Interstitial Fe in ZrO2 (P42/nmc) was studied in r2SCAN (remark: a lower state may be missing), where its number of unpaired electrons (q = -2) equals 0.0.
Within r2SCAN+rVV10, a Ta substitutional on Mg (Ta_Mg) in tetragonal MgZnSe2 (No. 115) (an ordered alloy) (remark: the spin is unsure) is found to have a number of unpaired electrons (q = +3) of 0.0, a number of unpaired electrons (q = +2) of 1, a number of unpaired electrons (q = +1) of 2, a number of unpaired electrons (q = 0) of 3, a number of unpaired electrons (q = -1) of 2 and a μ_Ta in the PAW sphere at defect charge state q = +2 of 0.68 μ_B.
Mn at an interstitial site (Mn_i) in hexagonal La2O3 was studied in r2SCAN (remark: a lower state may be missing), where its number of unpaired electrons (q = +5) equals 4, its number of unpaired electrons (q = +4) equals 3, its number of unpaired electrons (q = +3) equals 4, its number of unpaired electrons (q = +2) equals 5, its number of unpaired electrons (q = +1) equals 4 and its number of unpaired electrons (q = -1) equals 2.
Within r2SCAN, a Re substitutional on Zn (Re_Zn) in orthorhombic MgZnO2 (No. 26) (an ordered alloy) (remark: the spin is unsure) is found to have a number of unpaired electrons (q = +4) of 1, a number of unpaired electrons (q = +3) of 2, a number of unpaired electrons (q = +2) of 1, a number of unpaired electrons (q = 0) of 3, a μ_Re in the PAW sphere at defect charge state q = +4 of 0.79 μ_B and a μ_Re in the PAW sphere at defect charge state q = +3 of 1.60 μ_B.
Within r2SCAN+rVV10, a Ga substitutional on Bi (Ga_Bi) in monoclinic BiSbTe3 (No. 10) (an ordered alloy) is found to have a number of unpaired electrons (q = 0) of 0.0.
Within r2SCAN, Ni on Li's site in ferroelectric LiTaO3 (R3c) is found to have a number of unpaired electrons (q = +3) of 0.0, a number of unpaired electrons (q = +2) of 1, a number of unpaired electrons (q = +1) of 2, a number of unpaired electrons (q = -1) of 0.0, a μ_Ni in the PAW sphere at defect charge state q = +2 of 0.89 μ_B and a μ_Ni in the PAW sphere at defect charge state q = +1 of 1.65 μ_B.
Within r2SCAN, a Bi substitutional on Ge (Bi_Ge) in argutite (GeO2) is found to have a number of unpaired electrons (q = +1) of 0.0, a number of unpaired electrons (q = 0) of 1, a number of unpaired electrons (q = -1) of 0.0 and a μ_Bi in the PAW sphere at defect charge state q = 0 of 0.20 μ_B.
Within r2SCAN, a Mo substitutional on C (Mo_C) in orthorhombic Si2CN4 (No. 41) (remark: the spin is unsure) is found to have a number of unpaired electrons (q = +2) of 0.0, a number of unpaired electrons (q = +1) of 1, a number of unpaired electrons (q = 0) of 2, a number of unpaired electrons (q = -1) of 1, a number of unpaired electrons (q = -2) of 0.0 and a number of unpaired electrons (q = -3) of 1.
Within r2SCAN, a Sb substitutional on In (Sb_In) in cubic InAl3P4 (No. 215) (an ordered alloy) is found to have a number of unpaired electrons (q = +2) of 0.0, a number of unpaired electrons (q = +1) of 1, a number of unpaired electrons (q = 0) of 0.0, a number of unpaired electrons (q = -1) of 1, a μ_Sb in the PAW sphere at defect charge state q = +1 of 0.09 μ_B and a μ_Sb in the PAW sphere at defect charge state q = -1 of 0.18 μ_B.
Within r2SCAN, a Sc substitutional on Mg (Sc_Mg) in cubic MgZn7Se8 (No. 216) (an ordered alloy) is found to have a number of unpaired electrons (q = +1) of 0.0 and a number of unpaired electrons (q = 0) of 1.
Interstitial W in Ga7AlAs8 (F-43m) (an ordered alloy) was studied in r2SCAN (remark: the spin is unsure; a lower state may be missing), where its number of unpaired electrons (q = +2) equals 2, its number of unpaired electrons (q = +1) equals 1, its number of unpaired electrons (q = 0) equals 0.0, its μ_W in the PAW sphere at defect charge state q = +2 equals 1.34 μ_B and its μ_W in the PAW sphere at defect charge state q = +1 equals 0.65 μ_B.
Within r2SCAN, a K substitutional on B (K_B) in c-BN (remark: the spin is unsure) is found to have a number of unpaired electrons (q = +2) of 2, a number of unpaired electrons (q = +1) of 3, a number of unpaired electrons (q = -1) of 1, a number of unpaired electrons (q = -2) of 0.0, a μ_K in the PAW sphere at defect charge state q = +2 of 0.23 μ_B and a μ_K in the PAW sphere at defect charge state q = +1 of 0.43 μ_B.
Within r2SCAN+rVV10, a Ru substitutional on Bi (Ru_Bi) in rhombohedral Bi2Te3 (No. 166) (remark: the spin is unsure) is found to have a number of unpaired electrons (q = +1) of 2, a number of unpaired electrons (q = 0) of 1, a number of unpaired electrons (q = -1) of 0.0, a μ_Ru in the PAW sphere at defect charge state q = +1 of 1.04 μ_B and a μ_Ru in the PAW sphere at defect charge state q = 0 of 0.69 μ_B.
Interstitial Fe in YAG (Y3Al5O12) (Ia-3d) was studied in r2SCAN (remark: a lower state may be missing), where its number of unpaired electrons (q = +3) equals 5, its number of unpaired electrons (q = +2) equals 4, its number of unpaired electrons (q = +1) equals 3, its number of unpaired electrons (q = 0) equals 0.0, its number of unpaired electrons (q = -1) equals 1 and its μ_Fe in the PAW sphere at defect charge state q = +3 equals 3.97 μ_B.
Pb on Cu's site in Cu2O (Pn-3m) was studied in r2SCAN (remark: the spin is unsure), where its number of unpaired electrons (q = +1) equals 0.0, its number of unpaired electrons (q = 0) equals 1, its number of unpaired electrons (q = -1) equals 2 and its μ_Pb in the PAW sphere at defect charge state q = -1 equals 0.22 μ_B.
Within r2SCAN, Ni at an interstitial site (Ni_i) in tetragonal HfSiO4 (No. 141) (remark: a lower state may be missing) is found to have a number of unpaired electrons (q = +3) of 1, a number of unpaired electrons (q = +2) of 2, a number of unpaired electrons (q = +1) of 1, a number of unpaired electrons (q = 0) of 0.0, a number of unpaired electrons (q = -2) of 0.0 and a number of unpaired electrons (q = -4) of 0.0.